At the PBEsol on HSE06 geometries level, a defect pair of lithium in an interstitial position and a strontium dopant on a hafnium site (Li_i–Sr_Hf) in monoclinic HfO2 in P21/c, monoclinic (charge 0, spin 1/2, about C1 symmetry, nucleus: Hf with 7 O at 2.02 to 2.21 Å, 2.2 Å from the atom with the most spin) (remark: this charge is never the stable one; the isotropic part lacks core polarization) shows a ¹⁷⁷Hf isotropic hyperfine parameter a_iso of -8.63 MHz and an axial part (A∥ − A_iso)/2 of the ¹⁷⁷Hf hyperfine tensor of -0.24 MHz.
At the PBEsol on HSE06 geometries level, a defect pair of an aluminum dopant on a zirconium site and an aluminum dopant on a hafnium site (Al_Zr–Al_Hf) in ordered Hf0.5Zr0.5O2 in Pc, monoclinic (polar orthorhombic phase, Hf and Zr in alternate (001) planes, charge -1, spin 1/2, about C1 symmetry, nucleus: Hf with 7 O at 2.00 to 2.42 Å, 2.42 Å from the atom with the most spin) (remark: this charge is never the stable one; the isotropic part lacks core polarization) shows a ¹⁷⁷Hf isotropic hyperfine parameter a_iso of -10.3 MHz and an axial part (A∥ − A_iso)/2 of the ¹⁷⁷Hf hyperfine tensor of -0.31 MHz.